r2SCAN gives interstitial W in C (Fd-3m) (neutral) a dNN(W–C) of 1.76 Å, a k_stretch(W–C) for the nearest C of 49.4 eV/Å², a W–C distance (2nd to 3rd nearest C atoms) of 1.86 Å, a W–C stretching force constant for the 2nd to 3rd nearest C atoms of 38.6 eV/Å², a d(W–C) for the 4th nearest C atom of 1.87 Å and a bond-stretching force constant k between W and its 4th closest C atom of 37.5 eV/Å².